Task: estimate the GGA-PBEsol result for a rhombohedral Bi4Te2Se(11-20) slab in R-3m (8.8 Å film).
Answer: theoretical band gap 0.0 eV

Q: What does r²SCAN give for the (010) surface of PtGe2 in Pnnm (12.4 Å film)?
A: The density of states within about 0.2 eV of the Fermi level is 0.408 states/eV per atom.

Task: estimate the PBE+D3(BJ) result for a Cl substitutional on Se in trigonal HfSe2 in P-3m1 (under -0.75% of biaxial strain in the (0001) plane, 1 in 18).
Answer: lattice constant a 3.687 Å, lattice constant c 6.104 Å, mean distance from the doped site to its 3 nearest neighbours 2.677 Å and change in volume per atom 0.140 %

Task: estimate the LDA result for W3Ge2Si4 in C2/m.
Answer: volume 14 Å³/atom

Task: estimate the GGA-PBE result for a C substitutional on N (site 4 of 4) in rhombohedral AlBN2 in R3m (1 in 16) (remark: doubtful).
Answer: net spin moment of the cell 0.997 μB

Task: estimate the GGA-PBEsol result for the (110) surface of NbSb2 in C2/m (10.0 Å film).
Answer: surface energy 1.3 J/m2

Q: What does optB88-vdW give for a neutral S vacancy (site 5 of 6) in monoclinic WMo3S6Se2 in Cm (24-atom cell, from the pure elements)?
A: The defect formation energy is 3.3 eV.

Task: estimate the HSEsol result for a neutral H interstitial in hexagonal BaAgBi in P6_3/mmc (24-atom cell) (remark: doubtful).
Answer: net spin moment of the cell 1 μB

Q: What does r2SCAN+D3(BJ) give for a monoclinic Na2Be2O3(001) slab in P2_1/c (9.8 Å film)?
A: The electron affinity is 1.2 eV.

Q: What does r²SCAN give for a C11b NbSi2(100) slab (8.2 Å film)?
A: The density of states within about 0.2 eV of the Fermi level is 0.473 states/eV per atom.

Q: What does HSE06@PBE give for the (110) surface of GeSiO4 in C2221 (15.2 Å film)?
A: The electron affinity is 3.6 eV.

Q: What does GGA-PBE give for a hexagonal Hf3Sb(0001) slab in P6_3/mmc (10.3 Å film)?
A: The work function is 4.1 eV.

Q: What does GGA-PBEsol give for a TiO2-B(001) slab (18.8 Å film)?
A: The electron affinity is 4.4 eV.
When TiO2 (phase not stated) is measured, the electron affinity is 4.1 eV (from conduction band minimum versus vacuum).

Q: What does GGA-PBEsol give for a tetragonal ordered K0.5Na0.5H(110) slab in P4/mmm (15.4 Å film) (remark: doubtful: it includes the strain energy of another functional's geometry)?
A: The surface energy is 0.1 J/m2.

Q: What does GGA-PBEsol give for a tetragonal Th2Al(101) slab in I4/mcm (4.5 Å film)?
A: The theoretical band gap is 0.0 eV.
Experiment gives bulk Th2Al (C16 (Al2Cu type), I4/mcm) a band gap of 0 eV (a metal, no gap).

Task: estimate the PET-OMat-S (machine-learned potential) result for a Pd substitutional on Ni in fluorite-type NiSi2 (1 in 8).
Answer: substitution energy 0.7 eV